Computed values

In2Te3 (space group I41md, No. 109)
functional: GGA-PBEsol
electron effective mass: 0.38 m_e
experiment: In2Te3 (α, cubic, F-43m): electron mass = 0.7 m_e

NiCs2F4 (space group I4/mmm, No. 139)
functional: GGA-PBEsol
remark: doubtful
electron effective mass: 4.18 m_e

AgCuPO3 (space group Pc, No. 7)
functional: GGA-PBEsol
electron effective mass: 2.09 m_e

MgPb3S4 (space group P4/mmm, No. 123), +1% biaxial strain in the (001) plane
functional: HLE16
electron effective mass: 0.26 m_e